Simulation summary

bare Ti(0001), ordered monolayer of the amine C12H27N (R-NH2 → RNH2*, R = dodecyl), 4.49 molecules per nm², 1 per cell / optB88-vdW on rev-vdW-DF2 geometries (remark: not checked against measurements; r2SCAN+rVV10's magnetism here may be an artefact; without spin, though the layer may be magnetic) / reaction energy per molecule (from the uncoated surface and the gas, negative if favourable): -2.45 eV
clean β-Ga2O3(010), ordered monolayer of the carboxylic acid C9H18O2 (R-COOH → RCOO* + H*, R = octyl, H* on a surface anion), 2.91 molecules per nm², 2 per cell / BEEF-vdW on rev-vdW-DF2 geometries (remark: not checked against measurements; the uncoated surface has a lower, rebuilt form) / reaction energy per molecule (from the uncoated surface and the gas, negative if favourable): -2.71 eV
Si(110), with one H on each top Si atom, ordered monolayer of the alkyne C20H38 (Si-H* + R-C≡CH → Si-CH=CHR*, R = octadecyl), 4.79 molecules per nm², 2 per cell / optB88-vdW on rev-vdW-DF2 geometries (remark: not checked against measurements) / reaction energy per molecule (from the uncoated surface and the gas, negative if favourable): -4.08 eV
clean Pt(111), ordered monolayer of the carboxylic acid C3H6O2 (R-COOH → RCOO* + ½ H2, R = ethyl), 3.75 molecules per nm², 1 per cell / r2SCAN+rVV10 on rev-vdW-DF2 geometries (remark: not checked against measurements) / reaction energy per molecule (from the uncoated surface and the gas, negative if favourable): -0.54 eV / work function of the uncoated surface: 5.85 eV